DFT results

compound  case  theory  remark  share of the named motion in the band [%]
OH-terminated α-cristobalite SiO2(101) with 4.9 single Si-OH groups per nm²  band of the Hf-O stretch of O bonded to Hf and Si (mixed with the O-Si stretch of SiH3 bonded to O; one mode per cell) at the reacting site after the step Hf-O-H* + SiH3(NiPr2) → Hf-O-SiH3* + HNiPr2 (earlier: HfCl4 binds at O-H and loses Cl as HCl, then H2O replaces the grafted group's Cl with OH, releasing HCl (three times)), 1.6 nm² cell  r2SCAN+rVV10  the product may have lower forms; less sure, as it couples to atoms that were held  46